Computed values

compound & system & functional & remark & result \\
\hline
freestanding (-111)-oriented monoclinic ZrO$_{2}$ (P21/c) thin film with a thickness of 5 cation layers & each face with 4 O exchanged for NH per 44 Å² & r2SCAN+rVV10 & not checked against measurements & cation interlayer distance d_1,2, counted from the surface and averaged over the two sides of the slab 3.143 Å; cation interlayer distance d_2,3, counted from the surface and averaged over the two sides of the slab 3.178 Å \\
a free-standing (111) film of 8 cation layers cut from cubic P-43m HfO2 & bare, held to its symmetry & r2SCAN+rVV10 & not checked against measurements; keeps its phase only while its symmetry is held & interlayer spacing between cation layers 1 and 2 (numbered from the surface with the higher vacuum level) 2.873 Å; interlayer spacing between cation layers 2 and 3 (numbered from the surface with the higher vacuum level) 2.924 Å; interlayer spacing between cation layers 3 and 4 (numbered from the surface with the higher vacuum level) 2.920 Å; interlayer spacing between cation layers 4 and 5 (numbered from the surface with the higher vacuum level) 2.921 Å; interlayer spacing between cation layers 5 and 6 (numbered from the surface with the higher vacuum level) 2.921 Å; interlayer spacing between cation layers 6 and 7 (numbered from the surface with the higher vacuum level) 2.923 Å \\
a free-standing (112) film of 6 cation layers cut from tetragonal (P42/nmc) Hf0.5Zr0.5O2 & indexed on a 3.6 × 3.6 × 5.2 Å cell, Hf and Zr in alternate planes, bare & r2SCAN+rVV10 & not checked against measurements; the film left that phase as it relaxed, and what it became depends on the search & cation interlayer distance d_1,2, counted from the surface and averaged over the two sides of the slab 1.285 Å; cation interlayer distance d_2,3, counted from the surface and averaged over the two sides of the slab 2.255 Å; cation interlayer distance d_3,4, counted from the surface and averaged over the two sides of the slab 1.429 Å \\